First-principles data

At the PET-OMat-S (machine-learned potential) level, an atomically thin sheet of sodium tetrachlorobismuthate (NaBiCl4) shows a lowest zone-center optical phonon frequency (negative if imaginary) of 40.17 1/cm.